## vacancy-compensated Sr-doped Pca2₁ HfO₂, Sr on 3.12% of cation sites and vacancies on 1.56% of O sites, unstressed, disorder represented by a single Hf₃₁SrO₆₃ quasirandom cell
DFT-LDA results
remark: not checked against measurements
VRH bulk modulus: 226 GPa
modulus of rigidity (Hill average): 112 GPa